1. AgCdInS3 in Cm: r²SCAN+rVV10 mass density 4.86 g/cm³, signed distance to the hull of all other phases (positive above) 20 meV atom⁻¹, cohesive energy of the solid 3.34 eV per atom